Simulation summary

InGaZnO₄ (amorphous, low density, 5.24 g/cm³), O atom (bonded to 1 In and 2 Ga; 2.76 Å from the defect) at an O vacancy holding one H (charge -1; as H on metal; the missing O was bonded to 1 Ga and 2 Zn; nearest metals Zn at 1.3 Å, Zn at 1.6 Å, Ga at 1.7 Å, In at 3.1 Å and Zn at 3.5 Å)
functional: HSE06 on r²SCAN geometries
remark: such values missed their lab check; a learned potential made the glass; metals trap two of the electrons, and in HSE06 such forms are almost never as stable as charge +1
¹⁷O C_Q: 6.01 MHz